DFT results

With rev-vdW-DF2 + harmonic transition-state theory, we obtain for H out-diffusion at the Ir(100) surface (H coverage 1.7 atoms/nm², from the most stable site at 2.15–4.3 Å depth to the most stable subsurface site up to 2.15 Å deep, tunneling neglected) (remark: the real surface reconstructs, unlike this one) a log₁₀(k/s⁻¹) at 200 °C of 6.6, a log₁₀(k/s⁻¹) at 300 °C of 7.6 and a log₁₀(k/s⁻¹) at 400 °C of 8.3.
With r²SCAN+rVV10 + harmonic transition-state theory on rescaled rev-vdW-DF2 geometries and vibrations, we obtain for outward B diffusion at NiSi(111) (Ni/Si termination) (axes b < a < c, 1.3 B atoms/nm², from its most stable site 2.15 to 4.3 Å deep to that up to 2.15 Å deep) (remark: not checked against measurements; rough, as the saddle is mainly a motion of other atoms; the saddle leads to a state with a displaced host atom) a log₁₀(k/s⁻¹) at 200 °C of 8.4, a log₁₀(k/s⁻¹) at 300 °C of 9.2 and a log₁₀(k/s⁻¹) at 400 °C of 9.8.
With transition-state theory on r²SCAN+rVV10, we obtain for the reaction P=O + NH3 → P(NH2)-OH of one molecule with one P=O bond in borophosphosilicate glass with three B and two P to 14 Si (modelled as Si28B6P4O75) (at one 1.45 Å bond picked as typical, with the attacked P bonded to O at 1.45, O at 1.57, O at 1.57 and O at 1.60 Å, and the double bond's O to 1 P) (remark: not checked against measurements; the glass is a bond-switching model; other bonds change too; may be several orders of magnitude too high; includes the molecule's move from another atom, where it may react more easily; no tunnelling or back reaction) a log10 of the first-order rate constant in s⁻¹ at 25 °C for a molecule adjacent to the bond of -4.7.
With transition-state theory on r²SCAN+rVV10, we obtain for the reaction Zn-O + H2O → Zn-OH + H-O of one molecule with one Zn-O bond in amorphous-phase Zn2SiO4 (at one 2.09 Å bond picked for a low product, with the attacked Zn bonded to 4 O, and the leaving O to 1 Si and 2 Zn at angles of 97° and 137° to the bond) (remark: not checked against measurements; a learned potential made the glass; may be several orders of magnitude too high; the search is unsure in glasses with a metal; rough, as the saddle's unstable mode wasn't resolved; a higher saddle may lie on the way; no tunnelling or back reaction) a log10 of the first-order rate constant in s⁻¹ at 25 °C for a molecule adjacent to the bond of 1.7 and a log₁₀ k_eff (effective rate per bond in s⁻¹, equilibrium with 1 bar gas, 25 °C) of 1.7.
With rev-vdW-DF2 + harmonic transition-state theory, we obtain for N diffusion into the W(110) surface (5.3 N/nm² (3/cell), weakest-bound adatom, surface → subsurface (≤ 2.15 Å deep), most stable site of each, rest on the surface) (remark: not checked against measurements) a log₁₀(k/s⁻¹) at 200 °C of -16.2, a log₁₀(k/s⁻¹) at 300 °C of -11.2 and a log₁₀(k/s⁻¹) at 400 °C of -7.7.
With rev-vdW-DF2 + harmonic transition-state theory, we obtain for inward diffusion of N at the Ru(10-10) surface (1.4 N atoms/nm², from its most stable site on the surface to that up to 2.15 Å deep) a log₁₀(k/s⁻¹) at 200 °C of -4.0, a log₁₀(k/s⁻¹) at 300 °C of -1.0 and a log₁₀(k/s⁻¹) at 400 °C of 1.0.
Calculations on the reaction Zr-O + H2O → Zr-OH + H-O of one molecule with one Zr-O bond in amorphous-phase ZrSiO4 (for a representative 1.99 Å bond between the Zr under attack (bound to 8 O) and the leaving-group O (bound to 1 Si and 1 Zr, bond angle 160°)) with transition-state theory on r²SCAN+rVV10 (remark: not checked against measurements; a learned potential made the glass; other bonds change too; the search is unsure in glasses with a metal; includes the molecule's move from another atom, where it may react more easily; rough, as the saddle's unstable mode wasn't resolved; the attacked bond doesn't fully break; a higher saddle may lie on the way; no tunnelling or back reaction) yield a log10 of the first-order rate constant in s⁻¹ at 400 °C for a molecule adjacent to the bond of -5.9 and a log10 of the first-order rate constant in s⁻¹ at 900 °C for a molecule adjacent to the bond of 2.2.
With transition-state theory on r²SCAN+rVV10, we obtain for the reaction Si-O + NH3 → Si-NH2 + H-O of one molecule with one Si-O bond in organosilicate glass (SiCOH) with one methyl group to three Si (modelled as Si30C10O55H30) (at one 1.63 Å bond picked for a low transition state, with the attacked Si bonded to 4 O, and the leaving O to 2 Si at an angle of 126° to the bond) (remark: not checked against measurements; the glass is a bond-switching model; may be several orders of magnitude too high; no tunnelling or back reaction) a log10 of the first-order rate constant in s⁻¹ at 25 °C for a molecule adjacent to the bond of -5.8 and a log₁₀ k_eff (effective rate per bond in s⁻¹, equilibrium with 1 bar gas, 25 °C) of -5.8.
With transition-state theory on r²SCAN+rVV10, we obtain for the reaction Al-O + HF → Al-F + H-O of one molecule with one Al-O bond in amorphous-phase Al2O3 (for one 1.85 Å Al–O bond chosen for its low-energy transition state, attacked Al coordinated by 5 O, leaving O by 3 Al, Al–O–Al angles 92° and 145° to that bond) (remark: not checked against measurements; a learned potential made the glass; the search is unsure in glasses with a metal; the attacked bond doesn't fully break; no tunnelling or back reaction) a log10 of the first-order rate constant in s⁻¹ at 400 °C for a molecule adjacent to the bond of 12.2, a log₁₀ k_eff (effective rate per bond in s⁻¹, equilibrium with 1 bar gas, 400 °C) of 8.8, a log10 of the first-order rate constant in s⁻¹ at 900 °C for a molecule adjacent to the bond of 12.3 and a log₁₀ k_eff (effective rate per bond in s⁻¹, equilibrium with 1 bar gas, 900 °C) of 7.3.
With BEEF-vdW + harmonic transition-state theory on rescaled rev-vdW-DF2 geometries and vibrations, we obtain for inward migration of O at the Al3Ti(110) surface with Al termination (most weakly bound atom of a 10.0 atoms/nm² O adlayer (7 per cell), the rest remaining adsorbed, from its most stable subsurface site within 2.15 Å of the surface to its most stable site at a depth of 2.15–5 Å) (remark: not checked against measurements; the layer reconstructs the surface, and other reconstructions may be lower; metastable, as a structure with another adatom moved lies lower; rough, as the saddle is mainly a motion of other atoms) a log₁₀(k/s⁻¹) at 200 °C of -3.3, a log₁₀(k/s⁻¹) at 300 °C of -0.4 and a log₁₀(k/s⁻¹) at 400 °C of 1.6.
With RPBE + harmonic transition-state theory on rescaled rev-vdW-DF2 geometries and vibrations, we obtain for H diffusion into the Rh(111) surface (the most weakly bound atom of an adsorbed layer of 14.2 H atoms/nm² (8 per cell), with the others left on the surface, from its most stable site on the surface to that up to 2.15 Å deep, no tunneling) (remark: not checked against measurements) a log₁₀(k/s⁻¹) at 200 °C of 4.8, a log₁₀(k/s⁻¹) at 300 °C of 6.2 and a log₁₀(k/s⁻¹) at 400 °C of 7.2.
With r²SCAN+rVV10 + harmonic transition-state theory on rescaled rev-vdW-DF2 geometries and vibrations, we obtain for outward migration of nitrogen at the aluminum-terminated θ-CuAl2(001) surface (most weakly bound atom of a 5.5 atoms/nm² N adlayer (4 per cell), the rest remaining adsorbed, from its most stable site at a depth of 2.15–4.3 Å to its most stable subsurface site within 2.15 Å of the surface) (remark: not checked against measurements) a log₁₀(k/s⁻¹) at 200 °C of 0.9, a log₁₀(k/s⁻¹) at 300 °C of 3.0 and a log₁₀(k/s⁻¹) at 400 °C of 4.5.